Calculated properties

* monoclinic InAl2Ga3N6 in Pm, No. 6: TPSS energy of mixing from InGa5N6 and InAl5N6 in the Pm structure -4.019 meV/atom